compound	system	method	remark	result
amorphous ternary oxide containing indium and gallium in a mole ratio of 1 to 1	In atom (bonded to 5 O at 2.05 to 2.29 Å), quenched sample no. 2, free of defects	r2SCAN with semicore states	such values missed their lab check, which had only other elements; a learned potential made the glass; the sign means little, as η is near 1	¹¹⁵In NMR quadrupolar coupling parameter C_Q 286 MHz
bare TiSi2 (001) substrate (C54 phase)	C atom (bonded to 3 H and N; one of 2 alike) of intact adsorbed HNMe2, surface coverage 0.64 nm⁻²	r2SCAN ΔSCF on r2SCAN+rVV10 geometries	not checked against measurements; the thin slab distorts; the surface is metastable, as it has a lower form	core-level C 1s binding-energy shift (relative to C bonded to 3 H and N in gaseous HNMe2, after adding the adsorbate-free surface's work function) -1.16 eV; initial-state part of the C 1s shift (relative to C bonded to 3 H and N in gaseous HNMe2, after adding the adsorbate-free surface's work function) 1.05 eV; final-state (screening) part of the C 1s shift (relative to C bonded to 3 H and N in gaseous HNMe2, after adding the adsorbate-free surface's work function) -2.21 eV